Calculated properties

r²SCAN predicts that TaW2 in Fmmm has a V/N of 16.5 A^3/atom.
WC gives CaAlIn in Imma (1 + 1 superlattice) a theoretical band gap of 0.00 eV.
PBE+D3(BJ) gives rhombohedral WSTe in R3m, rhombohedral a ΔH_f of -0.45 eV/atom.
PBEsol gives tetragonal CoNiCu2Al4 in P4/mmm, tetragonal (superlattice with a 1 + 1 repeat) an average DOS within approximately ±0.4 eV of the Fermi level of 0.318 states/eV per atom, a spin polarization near the Fermi level of -2.44 % and a maximum local spin moment of 0.524 Bohr magnetons.